First-principles data

r²SCAN+rVV10 gives Li6Mg in R-3, rhombohedral a theoretical density of 0.75 g/cm^3, an energy above the convex hull of competing phases of 6 meV atom⁻¹, an atomisation energy per atom of 1.66 eV atom⁻¹ and an electronic DOS g(E_F) of 0.48 per eV per atom.
r2SCAN gives MgAg3In3 in R-3m, rhombohedral a theoretical density of 7.81 g/cm^3, an energy above the convex hull of competing phases of 93 meV atom⁻¹, an atomisation energy per atom of 2.53 eV atom⁻¹ and an electronic DOS g(E_F) of 0.28 per eV per atom.
r2SCAN gives YTh3As4 in Pm-3m, cubic a theoretical density of 8.44 g/cm^3, an energy above the convex hull of competing phases of 7 meV atom⁻¹, an atomisation energy per atom of 5.83 eV atom⁻¹ and an electronic DOS g(E_F) of 0.49 per eV per atom.
r2SCAN predicts that Ba24MoTe15O72 in P3m1, trigonal has a theoretical density of 6.26 g/cm^3, an energy above the convex hull of competing phases of 1 meV atom⁻¹ and an atomisation energy per atom of 4.81 eV atom⁻¹.
r2SCAN gives LiNi2Ru2CuSi2 in P-4m2, tetragonal a theoretical density of 8.14 g/cm^3, an energy above the convex hull of competing phases of 44 meV atom⁻¹, an atomisation energy per atom of 4.99 eV atom⁻¹ and an electronic DOS g(E_F) of 0.39 per eV per atom.
r2SCAN predicts that CaFe2O4-type BaDy2O4 has a theoretical density of 8.03 g/cm^3 and an energy above the convex hull of competing phases of -26 meV atom⁻¹.
r2SCAN predicts that Bi2MgHfO6 in R3, rhombohedral has a theoretical density of 8.78 g/cm^3 and an atomisation energy per atom of 5.31 eV atom⁻¹.
r2SCAN gives V32C15O in C2 (no spin) a theoretical density of 5.88 g/cm^3, an atomisation energy per atom of 6.18 eV atom⁻¹ and an electronic DOS g(E_F) of 0.359 per eV per atom.
r2SCAN predicts that cubic Laves phase ZrFe2 has a theoretical density of 7.53 g/cm^3, an energy above the convex hull of competing phases of -80 meV atom⁻¹, an atomisation energy per atom of 5.21 eV atom⁻¹ and an electronic DOS g(E_F) of 0.60 per eV per atom. Measurements on it find a density of 7.7 g/cm³.
r²SCAN+rVV10 predicts that CrB-type LaGa in Cmcm, orthorhombic has a theoretical density of 6.29 g/cm^3, an energy above the convex hull of competing phases of -7 meV atom⁻¹, an atomisation energy per atom of 4.32 eV atom⁻¹ and an electronic DOS g(E_F) of 0.67 per eV per atom.
r²SCAN+U gives NiGeTeO6 in P-31c a theoretical density of 6.19 g/cm^3 and an energy above the convex hull of competing phases of 18 meV atom⁻¹.
r²SCAN+U predicts that Mg2Ga2Ti2O9 in Cc, monoclinic (spin-unpolarized) has a theoretical density of 4.73 g/cm^3.
r2SCAN predicts that ThCr2Si2-type SmCo2Si2 has a theoretical density of 7.23 g/cm^3, an energy above the convex hull of competing phases of -82 meV atom⁻¹ and an electronic DOS g(E_F) of 0.46 per eV per atom.
r2SCAN predicts that CuHf23N12 in Pmm2 (no spin) has a theoretical density of 13.12 g/cm^3, an atomisation energy per atom of 7.02 eV atom⁻¹ and an electronic DOS g(E_F) of 0.378 per eV per atom.
r2SCAN gives AgMg2GaS4 in Pmn21, orthorhombic a theoretical density of 3.32 g/cm^3, an energy above the convex hull of competing phases of 11 meV atom⁻¹ and an atomisation energy per atom of 3.76 eV atom⁻¹.
r2SCAN gives Er2Cu11Ga6 in R-3m, rhombohedral a theoretical density of 8.97 g/cm^3, an energy above the convex hull of competing phases of 25 meV atom⁻¹ and an electronic DOS g(E_F) of 0.35 per eV per atom.